Computed values

Ti2Sn2S7Te (Pm), neutral S vacancy (site 7 of 7), 24-atom cell, from the pure elements
functional: PET-OMat-S (machine-learned potential)
remark: doubtful: it includes the strain energy of another functional's geometry
formation enthalpy: 1.30 eV

Al3 Ga2 Sb5 (Cm), neutral Ga-on-Al antisite defect (Ga(Al)) (site 1 of 3), vs. pure elements, 30 atoms/cell
functional: PET-OMAD-S+D3(BJ) (machine-learned potential)
formation enthalpy: -0.06 eV